Computed values

With HSE12s, we obtain for Ni₄Co₈Pd₃Pt (space group P3m1, #156) (remark: doubtful: it includes the strain energy of another functional's geometry) an energy of mixing from NiCo2Pd and NiCo2Pt in the P3m1 structure of -62.28 meV/atom.